Formula; Case; Method; Remark; ¹⁷O C_Q [MHz]
a-InGaZnO4 (cooling rate 3 K/ps); "O atom (bonded to 2 In and 1 Ga; 3.25 Å from the defect) at an O vacancy holding one H (charge +1; as H on metal; the missing O was bonded to 2 In and 1 Zn; nearest metals Zn at 1.8 Å, In at 2.1 Å, In at 2.1 Å, Ga at 3.3 Å and Zn at 3.5 Å)"; LAK on r2SCAN geometries; "such values missed their lab check; a learned potential made the glass"; 5.18